When B3TaW [Cmcm] (wavelength: 450, thickness: 10) is calculated with PBEsol, the reflectivity at 450 nm is 56 %, the localized surface plasmon resonance quality factor −ε1/ε2 at 450 nm is 0.37, the CIE 1976 lightness (L*) is 86, the CIELAB a* is -2, the b* color value (+ yellow, − blue) is 9 and the chroma in the L*a*b* color space is 9.